| formula | symmetry | functional | ΔEf [eV per atom] |
|---|---|---|---|
| ordered Cd₀.₅Zn₀.₅S | No. 160 | DFT-LDA | -0.77 |